Calculated properties

DFT (r2SCAN) run on amorphous InGaZnO_x (In/Ga/Zn molar ratio 1/3/6), O atom (bonded to 2 Ga and 1 Zn; 2.73 Å from the defect) at an O vacancy (charge 0; the missing O was bonded to 2 Ga and 1 Zn; nearest metals Ga at 1.3 Å, Ga at 1.3 Å, Zn at 3.0 Å, Zn at 3.0 Å and Zn at 3.5 Å) (remark: not checked against measurements; a learned potential made the glass; includes a lasting rearrangement of the glass; with the core hole its sign may differ) finished: initial-state O 1s core-level shift (CLS) from the mean O binding energy in the defect-free film = 0.20 eV, change in the atom's initial-state O 1s binding energy on introducing the defect = -0.25 eV
DFT (r2SCAN) run on a-InGaZnO4 model prepared by cooling at 3 K/ps, O atom (bonded to 3 Ga; 2.57 Å from the defect) at an O vacancy holding two H (charge 0; as two H on metals; the missing O was bonded to 3 Ga; nearest metals Ga at 1.6 Å, Ga at 2.1 Å, Ga at 2.8 Å, Ga at 2.9 Å and Zn at 3.3 Å) (remark: not checked against measurements; a learned potential made the glass; includes a lasting rearrangement of the glass; with the core hole its sign may differ) finished: initial-state O 1s core-level shift (CLS) from the mean O binding energy in the defect-free film = 0.07 eV, change in the atom's initial-state O 1s binding energy on introducing the defect = -0.14 eV